DFT results

Compound & Functional & Valence-band edge of Sr$_4$As$_2$O above that of RbGeI$_3$ [eV] & Conduction-band edge of Sr$_4$As$_2$O above that of RbGeI$_3$ [eV] \\
\hline
tetragonal Sr$_4$As$_2$O (001)/cubic perovskite RbGeI$_3$ (110) heterointerface & r²SCAN+rVV10 with HSE06 band edges & 0.203 & 1.59 \\